{"compound": "GaAlP2", "space_group": "P3m1", "method": "r2SCAN", "mean atomic volume [Å3/atom]": 20.4}